{"compound": "YPdSn", "space_group": "Pnma", "method": "r2SCAN meta-GGA", "crystal density [g cm⁻³]": 7.88, "energy relative to the most stable decomposition products [meV/atom]": -53, "E_coh [eV atom⁻¹]": 4.82, "total density of states (TDOS) at EF [per eV per atom]": 0.43}
{"compound": "SrBiMn2O6", "space_group": "I4mm", "method": "r2SCAN meta-GGA", "crystal density [g cm⁻³]": 7.19, "energy relative to the most stable decomposition products [meV/atom]": 21, "E_coh [eV atom⁻¹]": 4.91, "total density of states (TDOS) at EF [per eV per atom]": 0.10}
{"compound": "hexagonal Ti5Si3C", "space_group": "P6_3/mcm", "method": "r2SCAN meta-GGA", "crystal density [g cm⁻³]": 4.50, "energy relative to the most stable decomposition products [meV/atom]": -9, "E_coh [eV atom⁻¹]": 5.87, "total density of states (TDOS) at EF [per eV per atom]": 0.56}
{"compound": "Ba3Mn2O8", "space_group": "R-3m", "method": "r2SCAN+U", "crystal density [g cm⁻³]": 5.33, "energy relative to the most stable decomposition products [meV/atom]": 0, "experiment": "density = 5.25 g/cm³"}
{"compound": "Heusler InFeCo2", "space_group": "Fm-3m", "method": "r2SCAN meta-GGA", "crystal density [g cm⁻³]": 9.14, "energy relative to the most stable decomposition products [meV/atom]": 150, "E_coh [eV atom⁻¹]": 4.09, "total density of states (TDOS) at EF [per eV per atom]": 0.60}
{"compound": "Rb2HfS3", "space_group": "Pnma", "method": "r2SCAN+rVV10", "crystal density [g cm⁻³]": 4.10, "energy relative to the most stable decomposition products [meV/atom]": -74, "E_coh [eV atom⁻¹]": 4.66}
{"compound": "monoclinic Pt2Rh5", "space_group": "C2/m", "method": "r2SCAN meta-GGA", "crystal density [g cm⁻³]": 15.16, "energy relative to the most stable decomposition products [meV/atom]": 0, "E_coh [eV atom⁻¹]": 5.53, "total density of states (TDOS) at EF [per eV per atom]": 1.42}
{"compound": "orthorhombic Zn3Mg2Sr", "space_group": "Cmcm", "method": "r2SCAN meta-GGA", "crystal density [g cm⁻³]": 4.10, "energy relative to the most stable decomposition products [meV/atom]": 32, "E_coh [eV atom⁻¹]": 1.76, "total density of states (TDOS) at EF [per eV per atom]": 0.41}